DFT results

With DFT (PBEsol), we obtain for Mn2PdCdSb2 [R3m, No. 160] (remark: not the ground state) a net moment of 1.51 μB per atom.
With HSE06@PBE, we obtain for ordered GaP0.5Sb0.5 [P-4m2, No. 115] (P-4m2 ordering, 50% unlike pairs) a calculated smallest direct gap of 0.801 eV.
Calculations on PbTaO3 [Pm-3m, No. 221] with DFT (PBEsol) yield a density of states within about 0.2 eV of the Fermi level of 0.428 states/eV per atom.
With DFT (PBEsol), we obtain for Fe4Se3Te [Pmm2] (-1% biaxial strain in the (001) plane) (remark: doubtful) a spin polarisation near the Fermi level of -19.58 %.
With PBE+U, we obtain for Na14Ni2O9 [P-3, No. 147] a largest spin moment on one atom of 1.780 μB.
Experiment gives AlN (P63mc) a bulk modulus of 201 GPa. With AM05, we obtain for AlN [F-43m, No. 216] a bulk modulus of 201 GPa.
Calculations on InSn [P63/mmc] (+1% biaxial strain in the (11-20) plane) with DFT (PBEsol) yield a lattice constant a of 4.414 Å, a lattice constant c of 6.790 Å, a density of 6.859 g/cm³, a mean distance to the nearest neighbour of 3.048 Å, a shortest distance from Sn to its first shell of neighbours of 3.048 Å and a longest distance from Sn to its first shell of neighbours of 3.049 Å.
With PBE+D3(BJ), we obtain for 1T-TiSe2 a density of states within about 0.2 eV of the Fermi level of 0.313 states/eV per atom and a mean Fermi velocity of 4.194 10⁵ m/s.